Crystal; Space group; Case; Theory; Remark; Isotropic ⁷⁵As hyperfine coupling a [MHz]; Axial ⁷⁵As hyperfine coupling b (A∥ = a + 2b) [MHz]
zinc-blende GaAs; F-43m; Cl on As's site, charge +1, spin 1/2, about C3v symmetry, nucleus: As with 4 Ga at 2.44 to 2.45 Å, 10.19 Å from the atom with the most spin, mean of 3 alike; DFT-HSE06; "this charge is never the stable one; the isotropic part lacks core polarization; in a test radical the isotropic part was over 25% off the all-electron value"; 12.0; 0.25